DFT results

At the r²SCAN with HSE06 band edges level, an Al$_{i}$ center in ferroelectric orthorhombic hafnium dioxide (growth conditions chosen to minimise the dopant's formation energy, Al chemical potential -0.37 eV referenced to the element) (remark: a lower state may be missing; not checked against measurements) shows an E$_{f}$(q = +3, E$_{F}$ = E$_{VBM}$) of -8.07 eV, an E$_{f}$(q = +1, E$_{F}$ = E$_{VBM}$) of 1.09 eV, an E$_{f}$(q = 0, E$_{F}$ = E$_{VBM}$) of 6.07 eV, an E$_{f}$(q = -1, E$_{F}$ = E$_{VBM}$) of 11.01 eV and a formation energy with the Fermi level at midgap of 1.06 eV.

At the PBEsol ΔSCF on r²SCAN geometries level, Hf on Si's site next to a vacancy of O in α-quartz SiO2 [P3221] (charge 0, atom: O with 1 Si at 1.61 Å and 1 Hf at 1.90 Å, 1.9 Å from the defect) (remark: such values missed their lab check) shows an O 1s core-level shift relative to the perfect crystal of -0.69 eV.

According to r²SCAN-D4//ωB97X-D3(BJ), gaseous GeH(vinyl) (name: hydrido(vinyl)germanium) (remark: not checked against measurements) has a vertical IP of 8.64 eV, an IE_ad (rearranged cation structure) of 7.21 eV, an electron affinity at the fixed neutral geometry of 1.11 eV, an adiabatic electron affinity (AEA) of 1.21 eV and a vertical photodetachment energy of the anion of 1.22 eV.

At the r²SCAN with semicore states level, the 18 Ga atoms in a-In–Ga–Zn–O with cation ratio In:Ga:Zn = 1:1:2 (melt-quench model no. 6, without defects) (remark: such values missed their lab check; a learned potential made the glass) shows an all-site mean magnitude of C_Q (eQV_zz/h) for ⁷¹Ga of 17.7 MHz and a mean absolute ⁷¹Ga quadrupolar coupling constant C_Q over the 16 sites coordinated by 4 O atoms of 18.3 MHz.

According to r²SCAN+rVV10, the reaction Cl* + H* → HCl(g) (recombinative desorption) at the two atoms of one dimer (Si-Cl and Si-H) on otherwise clean Si$_{0.5}$Ge$_{0.5}$(001)-(2×1) coherently strained to Si (−2.0% strain) (surface supercell of 2.36 nm²) (remark: one random arrangement of the alloy) has a zero-point energy correction to the reaction energy to the separated products of -0.08 eV.

At the ωB97M-V//ωB97X-D3(BJ) level, the gas-phase dissociation CuCp(NCMe)⁻ (rearranged) → CuCp⁻ + MeCN (NCMe: acetonitrile) (remark: not checked against measurements; a structure keeps a stray imaginary mode) shows an energy of dissociation at 0 K of 0.70 eV.

At the r²SCAN+rVV10 level, (La, Ta) co-doped monoclinic Hf$_{0.5}$Zr$_{0.5}$O$_{2}$ (P21/c) with 3.12% La and 3.12% Ta on the cation sites (zero stress, one Hf$_{15}$Zr$_{15}$LaTaO$_{64}$ special quasirandom structure (SQS)) shows an effective coordination of La atoms of 6.7, an average first-shell bond length of La of 2.350 angstrom, an effective coordination of Hf atoms of 6.7, an average first-shell bond length of Hf of 2.130 angstrom, an effective coordination of Zr atoms of 6.7 and an average first-shell bond length of Zr of 2.142 angstrom.

At the r²SCAN + spin-orbit coupling + Boltzmann transport with a constant mean free path level, CsAuCl3 [Pm-3m] (r2SCAN structure) (remark: not checked against measurements; without dispersion, so weakly bound layers or chains may lie too far apart) shows a relative resistivity change in a transverse magnetic field (orbital effect, averaged over three axes, B times mean free path of 100 T nm) of 0.47 %, a relative resistivity change in a transverse magnetic field (orbital effect, averaged over three axes, B times mean free path of 1000 T nm) of 21 %, a longitudinal orbital MR (three-axis average, field × mean free path = 100 T nm) of 0.15 % and a longitudinal orbital MR (three-axis average, field × mean free path = 1000 T nm) of 2.8 %.

At the HSE06 on r²SCAN geometries level, an In atom (bonded to 5 O; to 6 O without the defect; 2.32 Å from the defect) at an O vacancy holding one H (charge +1; as H on metal; the missing O was bonded to 2 In and 1 Ga; nearest metals Ga at 1.8 Å, In at 2.3 Å, In at 2.4 Å, Ga at 3.3 Å and In at 3.4 Å) in low-density amorphous InGaZnO$_{4}$ (5.24 g/cm³) (remark: such values missed their lab check, which had only other elements; a learned potential made the glass) shows a ¹¹⁵In nuclear quadrupole coupling constant (C_Q) of -196 MHz.

At the HSE06 + Boltzmann transport with a constant mean free path level, D019 WIr$_{3}$ (r2SCAN lattice parameters and atomic positions) (remark: the same calculation in r2SCAN missed its lab check; a component's sign depends on the scattering that is assumed) shows an ordinary Hall effect (OHE) coefficient in a weak a-axis magnetic field at 295 K (negative for electrons) of -1.00 ×10⁻¹⁰ m³/C, an ordinary Hall coefficient R$_{0}$ in the low-field limit (T = 295 K, H ∥ c, negative for electrons) of 2.89 ×10⁻¹⁰ m³/C and an ordinary R$_{H}$ at 295 K (low-field limit, directional average, negative if electron-like) of 0.297 ×10⁻¹⁰ m³/C.

According to r²SCAN+rVV10, the reaction Al-O + H2O → Al-OH + H-O of one molecule with one Al-O bond in glassy HfAl$_{2}$O$_{5}$ (at one 1.75 Å bond picked as typical, with the attacked Al bonded to 4 O, and the leaving O to 1 Al and 2 Hf at angles of 96° and 126° to the bond, in the product) (remark: a learned potential made the glass; other bonds change too; the attacked bond doesn't fully break) has a Bader charge on Al at the site of attack of 2.51 e, a Bader charge of the leaving oxygen of -1.43 e, an AIM charge on the oxygen atom from the reactant molecule of -1.36 e and a transferred-H Bader charge of 0.66 e.

According to harmonic transition-state theory on rev-vdW-DF2, *CH$_{3}$CH$_{2}$CC → *CH$_{3}$CHCC + *H on the Co/Si-terminated CoSi$_{2}$(110) facet (remark: this method missed its lab check on barriers) has a log10(k$_{1}$/s⁻¹), forward step, T = 200 °C of 4.8, a log10(k$_{1}$/s⁻¹), forward step, T = 300 °C of 6.1, a log10(k$_{1}$/s⁻¹), forward step, T = 400 °C of 7.0 and a log10 k$_{b}$ (s⁻¹ per site, unit coverages) at 300 °C of 8.5.

At the DFT (r2SCAN) level, H interstitial in 2:1:3 (In:Ga:Zn) amorphous In-Ga-Zn oxide (defect charge -1, H bridging Ga and Zn at 1.55 and 1.88 Å respectively, H to nearest O 2.42 Å) (remark: a learned potential made the glass; this method's wavenumbers just missed their lab check) shows a frequency of the highest harmonic H mode of 2005 1/cm and a QTAIM charge of H of -0.39 e.

According to harmonic transition-state theory on optB88-vdW//rev-vdW-DF2, the reaction SiH2N(C(CH3)(NCH(CH3)2))(CH(CH3)2)* → SiHN(C(CH3)(NCH(CH3)2))(CH(CH3)2)* + H* on Ni/Si-terminated NiSi(010) (axes b < a < c) (remark: the same calculation in rev-vdW-DF2 missed its lab check on barriers) has a log10(k$_{1}$/s⁻¹), forward step, T = 200 °C of 9.2, a log10(k$_{1}$/s⁻¹), forward step, T = 300 °C of 9.9, a log10(k$_{1}$/s⁻¹), forward step, T = 400 °C of 10.4 and a log10 k$_{b}$ (s⁻¹ per site, unit coverages) at 300 °C of 9.0.

According to PBEsol + harmonic transition-state theory on rescaled r²SCAN geometries and vibrations, O migration by the interstitial mechanism in Mo3Si [Pm-3n] (remark: not checked against measurements) has a log10 of the diffusion coefficient in m²/s at 100 °C of -16.9, a log10 of the diffusion coefficient in m²/s at 400 °C of -12.3, a log10 of the diffusion coefficient in m²/s at 800 °C of -10.2, a diffusion E$_{a}$ (local Arrhenius slope, 400 °C) of 0.76 eV and a log₁₀[D₀/(m² s⁻¹)] at 400 °C of -6.6.

At the ωB97X-D3(BJ) level, gaseous HfH3⁺ (singlet, cation of: hafnium trihydride) shows an energy of zero-point vibrations of 0.459 eV.

According to harmonic transition-state theory on rev-vdW-DF2, Cl abstraction from CuCl* by Al(CH$_{3}$CH(CH$_{2}$)CH$_{3}$)2* to produce Cu* and Al(CH$_{3}$CH(CH$_{2}$)CH$_{3}$)2Cl* on the Al-terminated θ-CuAl$_{2}$(001) slab (remark: this method missed its lab check on barriers; the surface itself rearranges; the saddle has no imaginary mode on a rigid slab) has a log10 k$_{b}$ (s⁻¹ per site, unit coverages) at 300 °C of 5.9.

At the PBEsol on rescaled r²SCAN geometries level, one additional H atom incorporated in an amorphous W$_{2}$N matrix (not ZPE-corrected, lowest-energy site of one cell, surrounding W atoms at 1.94, 1.96 and 1.98 Å) (remark: not checked against measurements; a learned potential made the glass) shows a solution energy per atom at the most stable site relative to H$_{2}$ gas of -0.51 eV.

At the hybrid DFT (HSE06) level, an O vacancy in amorphous In-Ga-Zn oxide (In:Ga:Zn = 3:2:1) (remark: a learned potential made the glass; not checked against measurements) shows a σ(E$_{m}$,min) over sites, single vacancy hop, q = +2 of 0.38 eV.

According to DFT (PBEsol), Zn/Zr co-substituted wurtzite AlN with cation-site fractions of 8.33% Zn and 8.33% Zr ((0001) thin film under -1% biaxial strain, one quasirandom Al$_{40}$Zn$_{4}$Zr$_{4}$N$_{48}$ supercell, monodomain state) (remark: not checked against measurements) has a stress-form piezoelectric constant (e33) of 1.66 C/m², a stress-form piezoelectric constant (e31) of -0.76 C/m², a stress-form piezoelectric constant (e15) of -0.43 C/m² and a piezoelectric stress constant e$_{31}$,f of a clamped thin film of -1.36 C/m².

At the rev-vdW-DF2 level, the reaction Mo(acac)* + O* → Mo(CH3C(O)CC(CH3)O)* + OH* on Mo(110) (acac: acetylacetonate) (remark: this method puts whole depositions too far uphill) shows a ΔE$_{rxn}$ (species adsorbed separately) of 0.75 eV.

At the CCSD(T)//ωB97X-D3(BJ) level, gaseous AlFBr (name: bromofluoroaluminium) (remark: not checked against measurements) shows a vertical IP of 8.89 eV, an electron affinity at the fixed neutral geometry of 1.87 eV, an adiabatic electron affinity (AEA) of 2.31 eV and a vertical photodetachment energy of the anion of 2.79 eV.

According to DFT (r2SCAN), an Al$_{Zn}$ center in zinc(II) oxide (ZnO) has an Al–O nearest-neighbour bond length for charge +1 of 1.79 angstrom and an off-center displacement of Al (charge state +1) of 0.01 angstrom.

According to rev-vdW-DF2, the reaction CH3C(CH2)OH* → CH3C(CH)OH* + H* on Ir(211) (remark: not checked against measurements) has a ΔE$_{rxn}$ (species adsorbed separately) of -0.37 eV.